r2SCAN meta-GGA gives Er2O2Se (P-3m1) a modulus of rigidity (G) of 72.9 GPa, a Young modulus of 184 GPa, a ν of 0.26, a density of 8.90 g cm⁻³, a B of 127 GPa and a universal elastic anisotropy index of 0.09.

r2SCAN meta-GGA predicts that Hf3Ti2Ga3 (P63/mcm) has a magnitude of the Ti spin magnetic moment with spin-orbit coupling of 0.56 Bohr magnetons and a total spin magnetic moment with spin-orbit coupling of 1.63 μB per formula unit.

r2SCAN + SOC gives TlGa2F9 (P321) a r2SCAN+SOC band gap of 3.90 eV.

r2SCAN+U predicts that Li2Fe3PtO8 (R-3m) has a g(E_F) of 0.20 per eV per atom.

HSE06 hybrid DFT predicts that Na3SmTm2O6 (C2/m) (remark: 4f levels left out) has a theoretical E_gap of 5.79 eV.

r2SCAN meta-GGA predicts that ScRhCuAl (F-43m) has a λ_dip (reflectance) of 530 nm and a R_min at the reflectivity dip of 30 %.

r2SCAN+U+rVV10 gives NaFe3Br9 (Cc) a magnetization M of 0.00 μB per atom.

r2SCAN meta-GGA gives NiPt (C2/m) a volume of 13.1 A^3/atom.